Simulation summary

According to HSE06//r²SCAN+rVV10, the removal of one surface atom as SiF4(g) on initially bare Si(111), with adatoms and rest atoms (2×2), after adsorbing 15.6 F per nm² (1.53 nm² cell) (remark: not checked against measurements; a rebuilt layer, which a real surface needn't reach; an upper bound) has a minimum removal energy over the sites sampled, any ligands coming from the surface of 1.65 eV.
According to RPBE//r²SCAN+rVV10, the removal of one surface atom as NiO(g) on (010)-oriented NiSi (Pnma axes, b shortest) with 28.3 oxygen atoms per square nanometer adsorbed on its previously bare surface (lateral cell area of 1.13 nm²) (remark: not checked against measurements; a rebuilt layer, which a real surface needn't reach; an upper bound; r2SCAN+rVV10's magnetism here may be an artefact; the starting surface has a lower form) has a minimum removal energy over the sites sampled, any ligands coming from the surface of 6.40 eV.
At the HSE06//r²SCAN+rVV10 level, the removal of one surface atom as CF(g) on diamond(111), with one H on each top C atom, after replacing 1.1 H per nm² by F (lateral cell area of 0.88 nm²) (remark: not checked against measurements; an upper bound) shows a minimum removal energy over the sites sampled, any ligands coming from the surface of 10.11 eV.
According to r²SCAN+rVV10, the removal of one surface atom as RuI4(g) on initially bare Ru(10-10), after adsorbing 13.1 I per nm² (0.92 nm² cell) (remark: not checked against measurements; a rebuilt layer, which a real surface needn't reach; an upper bound; its electronic state is in doubt; r2SCAN+rVV10's magnetism here may be an artefact) has a minimum removal energy over the sites sampled, any ligands coming from the surface of 1.22 eV.